Computed values

| Formula | Symmetry | Case | Theory | Result |
|---|---|---|---|---|
| Ag3Cd | Pm-3m | - | PBEsol+SOC | density of states within about 0.2 eV of the Fermi level 0.267 states/eV per atom; mean Fermi velocity 12.67 10⁵ m/s |
| La3TlC | Pm-3m | - | WC | density of states within about 0.2 eV of the Fermi level 0.716 states/eV per atom |
| BaIn2La | P4/mmm | - | OFR2 | density of states within about 0.2 eV of the Fermi level 0.664 states/eV per atom; mean Fermi velocity 4.334 10⁵ m/s |
| Nb3Ni | Pm-3n | - | HSE06 | density of states within about 0.2 eV of the Fermi level 0.573 states/eV per atom |
| Li7Sb | P-6m2 | on the lattice of Mg7Sb | PBEsol | density of states within about 0.2 eV of the Fermi level 0.300 states/eV per atom |
| In4S3SeTe2 | R3m | constrained to the Sb4S3SeTe2 lattice | r2SCAN+rVV10 | density of states within about 0.2 eV of the Fermi level 0.138 states/eV per atom |
| Au5Si | P-62m | - | MN12-SX | density of states within about 0.2 eV of the Fermi level 0.277 states/eV per atom |
| CuGaPt2 | Fm-3m | - | HSE06 | density of states within about 0.2 eV of the Fermi level 0.390 states/eV per atom; mean Fermi velocity 7.494 10⁵ m/s |
| KSnO3 | P4mm | - | r2SCAN | density of states within about 0.2 eV of the Fermi level 1.270 states/eV per atom; Drude plasma energy (mean over directions) 2.141 eV; Drude plasma energy (in the basal plane) 2.614 eV; Drude plasma energy (along c) 0.301 eV; resistivity times mean free path, ρλ (mean over directions) 19.80 10⁻¹⁶ Ω m²; resistivity times mean free path, ρλ (in the basal plane) 13.70 10⁻¹⁶ Ω m² |
| Co6N | P-31m | - | r2SCAN | density of states within about 0.2 eV of the Fermi level 0.795 states/eV per atom; spin polarisation near the Fermi level -59.28 %; largest spin moment on one atom 1.965 μB |
| Ge3SiVW | Amm2 | - | HSE12+SOC | density of states within about 0.2 eV of the Fermi level 0.261 states/eV per atom |
| SnTiZn2 | P4/mmm | - | r2SCAN | density of states within about 0.2 eV of the Fermi level 0.299 states/eV per atom; mean Fermi velocity 6.387 10⁵ m/s; Drude plasma energy (mean over directions) 4.817 eV; Drude plasma energy (in the basal plane) 4.878 eV; Drude plasma energy (along c) 4.693 eV; resistivity times mean free path, ρλ (mean over directions) 16.05 10⁻¹⁶ Ω m² |
| AuCuSn | I4/mmm | - | HSE06 | density of states within about 0.2 eV of the Fermi level 0.252 states/eV per atom |
| Al4GaInPd4 | C2/m | under 9 GPa | optB88-vdW | density of states within about 0.2 eV of the Fermi level 0.242 states/eV per atom |
| GeLa2Ru2Si | P4mm | - | LDA | density of states within about 0.2 eV of the Fermi level 0.738 states/eV per atom |
| AgAl7Ca2 | P-4m2 | constrained to the La2AgAl7 lattice | HSE06 | density of states within about 0.2 eV of the Fermi level 0.220 states/eV per atom |
| Nb3Cu2 | I4/mmm | - | HSE06 | density of states within about 0.2 eV of the Fermi level 0.481 states/eV per atom |
| CaHfPt2Sn | I-4m2 | constrained to the CaTiPt2Sn lattice | r2SCAN | density of states within about 0.2 eV of the Fermi level 0.538 states/eV per atom |
| RhP | Cmcm | - | rev-vdW-DF2 | density of states within about 0.2 eV of the Fermi level 0.586 states/eV per atom; mean Fermi velocity 3.684 10⁵ m/s |
| Ta5V | P4/mmm | uniaxially strained by +1.5% along [110] | HSE06 | density of states within about 0.2 eV of the Fermi level 1.132 states/eV per atom; energy relative to the unstrained cell 2.895 meV/atom; uniaxial stress, positive in tension 2.994 GPa |
| Al2Y | I4/mmm | constrained to the Mg2Y lattice | SCAN+rVV10 | density of states within about 0.2 eV of the Fermi level 0.847 states/eV per atom; mean Fermi velocity 5.067 10⁵ m/s |
| HfMo3 | P4/mmm | - | PBEsol | density of states within about 0.2 eV of the Fermi level 0.710 states/eV per atom; mean Fermi velocity 6.299 10⁵ m/s; shear modulus (Hill average) 84.12 GPa; Young's modulus (Hill average) 224.5 GPa; elastic constant C11 331.9 GPa; elastic constant C12 202.5 GPa |
| AgGe2NaPt | I-4m2 | - | PBEsol+U | density of states within about 0.2 eV of the Fermi level 0.398 states/eV per atom |
| Zn5Zr | Cmmm | - | r2SCAN-L | density of states within about 0.2 eV of the Fermi level 0.379 states/eV per atom |